DFT results

We ran r²SCAN+rVV10 on the reaction Al-O + HF → Al-F + H-O of one molecule with one Al-O bond in amorphous LaAlO3 (at one 1.78 Å bond picked for a low transition state, with the attacked Al bonded to 4 O, and the leaving O to 3 Al and 1 La at angles of 91°, 92° and 175° to the bond, in the product) (remark: a learned potential made the glass; other bonds change too; the molecule falls apart with no barrier; the attacked bond doesn't fully break) and found that its partial charge of the attacked aluminum from Bader analysis is 2.50 e, its Bader charge of the leaving oxygen is -1.51 e, its q_Bader(F of the molecule) is -0.87 e and its Bader effective charge of the H atom that undergoes transfer is 0.65 e.

When the reaction Al-O + HCl → Al-Cl + H-O of one molecule with one Al-O bond in amorphous Zr2Al2O7 (at one 1.83 Å bond picked as typical, with the attacked Al bonded to 4 O, and the leaving O to 3 Al and 1 Zr at angles of 92°, 101° and 110° to the bond, before the molecule comes) is calculated with r²SCAN+rVV10 (remark: a learned potential made the glass), the partial charge of the attacked aluminum from Bader analysis is 2.47 e and the Bader charge of the leaving oxygen is -1.65 e.